First-principles data

bare α-quartz SiO2(0001), closed by siloxane bridges, band of the umbrella of CH3 bonded to N (mixed with the antisymmetric deformation of CH3 bonded to N; 2 modes per cell) at the reacting site after the step SiMe3(NMe2) → SiMe3* + NMe2*, supercell cross-section 1.4 nm²
functional: GGA-PBEsol
remark: such values missed their lab check in r2SCAN+rVV10; the product may have lower forms
intensity-weighted average harmonic wavenumber: 1393 cm-1

monoclinic hafnium oxide (P21/c), Ca_Hf-S_O associate, charge +4, at a 3-fold site of O, C1 symmetry, local vibrational mode: the 2nd highest of 3
functional: HSE06 at r²SCAN's lattice
remark: its lab check passed, but had no case like this; the structure may be metastable in r2SCAN
ω_harm: 936 cm-1

bare Ru(0001) surface, band of the C-H stretch of CH3 bonded to Ru and Si (the higher in wavenumber of 2 such; 2 modes per cell) at the reacting site after the step SiHMe3 → SiMe3* + H*, supercell cross-section 1.0 nm²
functional: r²SCAN+rVV10
remark: such values missed their lab check in r2SCAN+rVV10; the product may have lower forms
intensity-weighted average harmonic wavenumber: 3021 cm-1
anharmonic wavenumber estimated from a Morse potential: 2829 cm-1
harmonic frequency of the deuterated isotopologue (D replacing H): 2192 cm-1

cubic yttrium oxide, Si_Y-H_i associate, charge +2, C1 symmetry, local vibrational mode: the 2nd highest of 7, a bend or wag of H across its bond to O
functional: PBEsol at r²SCAN's lattice
ω_harm: 983 cm-1

(0001)-oriented β-Si3N4 with 6.0 NH2 and 6.0 NH surface species per nm², band of the antisymmetric Si-N stretch of N bonded to Hf and two Si (one mode per cell) at the reacting site after the step N-H* + HfI4 → N-HfI3* + HI, supercell cross-section 1.5 nm²
functional: r²SCAN+rVV10
remark: such values missed their lab check in r2SCAN+rVV10; the product may have lower forms
harmonic vibrational wavenumber ν̃: 1048 cm-1
harmonic frequency of the deuterated isotopologue (D replacing H): 1036 cm-1

ordered Hf0.5Zr0.5O2 (Pc), Si_Hf-V_Hf associate, polar orthorhombic phase, Hf and Zr in alternate (001) planes, charge -4, C1 symmetry, local vibrational mode: the 3rd highest of 3, mainly a stretch of O-Si
functional: RPBE at r²SCAN's lattice
remark: its lab check passed, but had no case like this; may lie within the host's longitudinal optical band
ω_harm: 799 cm-1

germanium, Bi_Ge-H_i associate, at the measured lattice, charge 0, C3v symmetry, local vibrational mode: the 2nd highest of 2, a bend or wag of H across its bond to Ge, 2-fold degenerate
functional: r2SCAN meta-GGA
remark: the cell may be too small
ω_harm: 744 cm-1
vibrational wavenumber in the harmonic approximation using a cell with 64 sites and a single k point: 753 cm-1
harmonic LVM frequency ω after D-for-H substitution at the defect: 528 cm-1

α-alumina (R-3c), N_O-Cu_i associate, charge 0, C1 symmetry, local vibrational mode: the only one
functional: PBEsol at r²SCAN's lattice
remark: its lab check passed, but had no case like this; may lie within the host's longitudinal optical band
ω_harm: 881 cm-1

clean Si0.25Ge0.75(001)-2×1, gain peak (mostly the Si-H stretch of SiH2 bonded to C and Si) in the infrared difference spectrum (after less before, reacting groups only, field normal to the surface, 20 cm-1 line width) of the step SiH3CH3(g) → SiH2CH3* + H* (at the two atoms of one dimer (bare Si and bare Si)), 2.5 nm² cell
functional: r²SCAN+rVV10
remark: the product may have lower forms
harmonic vibrational wavenumber ν̃: 2193 cm-1

3C-silicon carbide, V_C-H_i associate, 3C polytype, charge +1, Cs but nearly C2v symmetry, local vibrational mode: the highest of 2, mainly a stretch of Si-H
functional: PBEsol at r²SCAN's lattice
remark: rough, as the stretch pulls hard on its neighbours
vibrational wavenumber in the harmonic approximation using a cell with 90 sites and a single k point: 1560 cm-1

hydroxylated m-ZrO2(-111) with 4.5 bridging OH/nm², band of the bend of OH bonded to two Zr (the lower in wavenumber of 2 such; one mode per cell) at the reacting site before the step O-H* + O-HfCl3* → (O)2HfCl2* + HCl (earlier: HfCl4 binds at O-H and loses Cl as HCl), supercell cross-section 1.3 nm²
functional: GGA-PBEsol
remark: such values missed their lab check in r2SCAN+rVV10
harmonic vibrational wavenumber ν̃: 744 cm-1

aluminum arsenide, C_As-H_i associate, charge 0, C3v symmetry, local vibrational mode: the 3rd highest of 9, a bend or wag of H across its bond to C, 2-fold degenerate
functional: r2SCAN meta-GGA
ω_harm: 563 cm-1
vibrational wavenumber in the harmonic approximation using a cell with 64 sites and a single k point: 564 cm-1
harmonic LVM frequency ω after D-for-H substitution at the defect: 448 cm-1
harmonic wavenumber ν̃ with the defect's carbon-12 atom replaced by carbon-13: 558 cm-1